Compound	Case	Theory	Remark	Result
a-InGaZnO₄ cooled at a rate of 3 × 10¹² K/s	Zn atom (bonded to 4 O at 1.93 to 2.13 Å) (the lower in coupling of 2 such), pristine, quenched model 2	HSE06 on r2SCAN geometries	such values missed their lab check; a learned potential made the glass	electric quadrupole interaction constant C_Q(⁶⁷Zn) 22.3 MHz
amorphous oxide with a metal composition of In:Ga:Zn = 5:1:3	Zn atom (bonded to 4 O; 3.90 Å from the defect) at an O vacancy holding one H (charge +1; as H on metal; the missing O was bonded to 3 In and 1 Zn; nearest metals In at 2.0 Å, In at 2.2 Å, Zn at 2.2 Å, In at 2.7 Å and In at 3.5 Å)	LAK on r2SCAN geometries	such values missed their lab check; a learned potential made the glass	electric quadrupole interaction constant C_Q(⁶⁷Zn) 22.0 MHz
amorphous In-Ga-Zn oxide (In:Ga:Zn = 1:1:4)	Zn atom (bonded to 4 O; 3.93 Å from the defect) at an O vacancy (charge 0; the missing O was bonded to 1 In, 1 Ga and 1 Zn; nearest metals Ga at 1.4 Å, Zn at 1.5 Å, In at 2.8 Å, Ga at 3.3 Å and Zn at 3.5 Å)	HSE06 on r2SCAN geometries	such values missed their lab check; a learned potential made the glass	electric quadrupole interaction constant C_Q(⁶⁷Zn) 14.8 MHz
amorphous Ga-Zn oxide (Ga:Zn = 1:5)	Zn atom (bonded to 4 O; 2.75 Å from the defect) at an O vacancy holding two H (charge +2; as one H on metal and a hydroxyl; the missing O was bonded to 4 Zn; nearest metals Zn at 2.1 Å, Zn at 2.2 Å, Zn at 2.3 Å, Zn at 2.8 Å and Zn at 3.7 Å)	LAK on r2SCAN geometries	such values missed their lab check; a learned potential made the glass	electric quadrupole interaction constant C_Q(⁶⁷Zn) 23.4 MHz
amorphous oxide with a metal composition of In:Ga:Zn = 2:1:2	Zn atom (bonded to 4 O at 1.97 to 2.07 Å), pristine, quenched model 1	DFT-r2SCAN	such values missed their lab check; a learned potential made the glass	electric quadrupole interaction constant C_Q(⁶⁷Zn) 32.7 MHz; asymmetry parameter η of the electric field gradient tensor 0.57
amorphous oxide with a metal composition of In:Ga:Zn = 1:3:6	Zn atom (bonded to 5 O at 1.98 to 2.34 Å), pristine, quenched model 2	HSE06 on r2SCAN geometries	such values missed their lab check; a learned potential made the glass	electric quadrupole interaction constant C_Q(⁶⁷Zn) -26.7 MHz
amorphous gallium-zinc oxide (1:1 Ga:Zn)	Zn atom (neighbours O at 1.92, 1.94 and 2.14 Å; H at 1.68 Å; nearest metal Zn at 3.05 Å; 1.68 Å from the defect) at an O vacancy holding one H (charge +1; as H on metal; the missing O was bonded to 2 Ga and 2 Zn; nearest metals Zn at 1.8 Å, Zn at 2.0 Å, Ga at 2.5 Å, Zn at 3.0 Å and Ga at 3.0 Å)	LAK on r2SCAN geometries	such values missed their lab check; a learned potential made the glass	electric quadrupole interaction constant C_Q(⁶⁷Zn) 17.1 MHz; asymmetry parameter η of the electric field gradient tensor 0.53
amorphous gallium-zinc oxide (1:2 Ga:Zn)	Zn atom (bonded to 4 O; 3.47 Å from the defect) at interstitial H (charge +1; as a hydroxyl; nearest metals Zn at 2.5 Å, Zn at 2.5 Å, Zn at 2.7 Å, Zn at 2.9 Å and Zn at 3.2 Å)	LAK on r2SCAN geometries	such values missed their lab check; a learned potential made the glass; includes a lasting rearrangement of the glass; the sign means little, as η is near 1	electric quadrupole interaction constant C_Q(⁶⁷Zn) -15.2 MHz
amorphous oxide with a metal composition of In:Ga:Zn = 1:2:1	Zn atom (bonded to 3 O; to 4 O without the defect; 1.91 Å from the defect) at an O vacancy (charge 0; the missing O was bonded to 1 In, 2 Ga and 1 Zn; nearest metals Ga at 1.6 Å, In at 1.6 Å, Zn at 1.9 Å, Ga at 3.2 Å and Ga at 3.2 Å)	DFT-r2SCAN	such values missed their lab check; a learned potential made the glass; includes a lasting rearrangement of the glass	electric quadrupole interaction constant C_Q(⁶⁷Zn) 32.8 MHz; asymmetry parameter η of the electric field gradient tensor 0.29
amorphous indium-zinc oxide (1:3 In:Zn)	Zn atom (bonded to 4 O; 3.57 Å from the defect) at an O vacancy (charge +2; the missing O was bonded to 4 Zn; nearest metals Zn at 2.4 Å, Zn at 2.5 Å, Zn at 2.6 Å, Zn at 2.6 Å and Zn at 3.3 Å)	LAK on r2SCAN geometries	such values missed their lab check; a learned potential made the glass; includes a lasting rearrangement of the glass; the sign means little, as η is near 1	electric quadrupole interaction constant C_Q(⁶⁷Zn) 21.0 MHz
amorphous indium-zinc oxide (1:5 In:Zn)	Zn atom (bonded to 4 O; 3.45 Å from the defect) at interstitial H (charge +1; as a hydroxyl; nearest metals Zn at 2.5 Å, Zn at 2.5 Å, Zn at 2.6 Å, Zn at 2.7 Å and Zn at 2.8 Å)	DFT-r2SCAN	such values missed their lab check; a learned potential made the glass; includes a lasting rearrangement of the glass	electric quadrupole interaction constant C_Q(⁶⁷Zn) -13.4 MHz; asymmetry parameter η of the electric field gradient tensor 0.76
amorphous oxide with a metal composition of In:Ga:Zn = 4:1:1	Zn atom (bonded to 4 O; to 5 O without the defect; 3.42 Å from the defect) at interstitial H (charge -1; as a hydroxyl; nearest metals Zn at 2.5 Å, In at 2.8 Å, In at 2.8 Å, Ga at 3.0 Å and Ga at 3.1 Å)	LAK on r2SCAN geometries	such values missed their lab check; a learned potential made the glass; it may ionize in a larger cell; metals trap two of the electrons, and in HSE06 such forms are almost never as stable as charge +1	electric quadrupole interaction constant C_Q(⁶⁷Zn) -28.0 MHz
amorphous oxide with a metal composition of In:Ga:Zn = 1:3:2	Zn atom (bonded to 4 O; 2.95 Å from the defect) at an O vacancy holding one H (charge +1; as H on metal; the missing O was bonded to 1 In, 1 Ga and 2 Zn; nearest metals Ga at 1.7 Å, Zn at 2.1 Å, Zn at 2.3 Å, In at 2.8 Å and Ga at 3.5 Å)	LAK on r2SCAN geometries	such values missed their lab check; a learned potential made the glass	electric quadrupole interaction constant C_Q(⁶⁷Zn) 18.4 MHz
amorphous indium-zinc oxide (1:1 In:Zn)	Zn atom (bonded to 4 O at 1.95 to 2.01 Å), pristine, quenched model 4	HSE06 on r2SCAN geometries	such values missed their lab check; a learned potential made the glass	electric quadrupole interaction constant C_Q(⁶⁷Zn) 25.3 MHz
amorphous gallium-zinc oxide (2:1 Ga:Zn)	Zn atom (bonded to 4 O at 1.91 to 2.12 Å), pristine, quenched model 1	r2SCAN with semicore states	such values missed their lab check; a learned potential made the glass	electric quadrupole interaction constant C_Q(⁶⁷Zn) 24.5 MHz
amorphous oxide with a metal composition of In:Ga:Zn = 3:1:1	Zn atom (bonded to 4 O; 3.85 Å from the defect) at interstitial H (charge -1; as H on metal; nearest metals In at 1.9 Å, In at 1.9 Å, Ga at 2.7 Å, Zn at 3.0 Å and Zn at 3.0 Å)	HSE06 on r2SCAN geometries	such values missed their lab check; a learned potential made the glass; usually not the lowest form at this charge; includes a lasting rearrangement of the glass; the sign means little, as η is near 1	electric quadrupole interaction constant C_Q(⁶⁷Zn) 26.4 MHz
amorphous indium-zinc oxide (2:1 In:Zn)	Zn atom (bonded to 4 O at 1.86 to 2.17 Å), pristine, quenched model 2	DFT-r2SCAN	such values missed their lab check; a learned potential made the glass	electric quadrupole interaction constant C_Q(⁶⁷Zn) 43.4 MHz; asymmetry parameter η of the electric field gradient tensor 0.63
amorphous oxide with a metal composition of In:Ga:Zn = 3:1:2	Zn atom (bonded to 5 O; 3.46 Å from the defect) at an O vacancy holding one H (charge +1; as H on metal; the missing O was bonded to 3 In; nearest metals In at 2.1 Å, In at 2.2 Å, In at 2.6 Å, Zn at 3.3 Å and Zn at 3.5 Å)	DFT-r2SCAN	such values missed their lab check; a learned potential made the glass	electric quadrupole interaction constant C_Q(⁶⁷Zn) 6.5 MHz; asymmetry parameter η of the electric field gradient tensor 0.20
amorphous In-Ga-Zn oxide (In:Ga:Zn = 1:1:2)	Zn atom (bonded to 4 O; 2.80 Å from the defect) at an O vacancy holding two H (charge +2; as one H on metal and a hydroxyl; the missing O was bonded to 1 In, 1 Ga and 2 Zn; nearest metals In at 2.0 Å, Zn at 2.2 Å, Zn at 2.4 Å, Ga at 2.6 Å and Zn at 3.5 Å)	LAK on r2SCAN geometries	such values missed their lab check; a learned potential made the glass; includes a lasting rearrangement of the glass	electric quadrupole interaction constant C_Q(⁶⁷Zn) 10.1 MHz